Simulation summary

When V4Pd4AgAu3 (C2) (+1% biaxial strain in the (001) plane, other dimensions held) is calculated with DFT (PBEsol) (remark: doubtful), the total magnetic moment per atom is 0.01 μ_B/atom.
We ran BEEF-vdW on KMnBiCl₆ (P312) (opposite spins on successive (101̄0) layers) and found that its total magnetic moment per atom is 0.00 μ_B/atom.
When Zr₃VO (Cmcm) (FM) is calculated with DFT-LDA, the total magnetic moment per atom is 0.26 μ_B/atom.
When CrAg₃ (Pm3̄m) is calculated with WC, the total magnetic moment per atom is 1.13 μ_B/atom.
When Mn₂Ga₃ (P3̄m1) (biaxial ε_∥ = -3.6%, (0001) plane) is calculated with DFT-LDA, the total magnetic moment per atom is 0.53 μ_B/atom.
When CuAs2O6 (P-1) is calculated with PBEsol+D3(BJ), the total magnetic moment per atom is 0.11 μ_B/atom.
When MnNi₅Ga₄ (P4/mmm) (at 20 GPa) is calculated with WC, the total magnetic moment per atom is 0.41 μ_B/atom.
We ran DFT (PBEsol) on CsCrTe₂ (R3m) (biaxial ε_∥ = -0.5%, (0001) plane) and found that its total magnetic moment per atom is 0.75 μ_B/atom.